According to r2SCAN+rVV10, the etch step (*O)(*Si)(*SiH)SiH + HCl(g) → (*Si)(*SiH)SiHCl + *OH (HCl breaking the Si-O back bond; O inserted in one of its back bonds) on silicon (100) surface in the 2×1 reconstruction with one hydrogen atom at each end of every dimer (1.18 nm² surface cell) (remark: not checked against measurements) has an adsorption energy of the pre-reaction complex (negative if exothermic) of -0.30 eV and a reaction energy ΔE_r (product relative to isolated reactants) of 0.52 eV.
At the HSE06-D3(BJ)//r2SCAN+rVV10 with a CCSD(T) cluster correction level, the etch step (*O)3Si(OH) + HF(g) → (*O)3SiF + H2O(g) (HF replacing OH) on amorphous SiO2 with 2.1 OSiMe3 and 2.1 OH per nm² (at the Si that starts bonded to O at 1.60, O at 1.61, O at 1.62 and O at 1.65 Å, whose 1.62 Å bond breaks, 1.45 nm² cell) (remark: not checked against measurements; one patch of a glass that a learned potential made; one site of one small amorphous model) shows an adsorption energy of the pre-reaction complex (negative if exothermic) of -0.45 eV, a ΣE(isolated products) − ΣE(isolated reactants) of -0.10 eV, an adsorbed product complex energy with respect to the isolated reactants of -0.63 eV and an E_des of the gaseous product of 0.53 eV.
According to rev-vdW-DF2//r2SCAN+rVV10, the reaction SiH4(g) → SiH3* + H* (dissociative adsorption) at the two atoms of one dimer (bare Si and bare Si) on clean Ge(001)-2×1, with its top layer of Si (2.56 nm² cell) (remark: not checked against measurements) has a precursor-state adsorption energy before reaction (negative = bound) of -0.30 eV and a ΔE_rxn from the separated reactants to the product of -1.91 eV.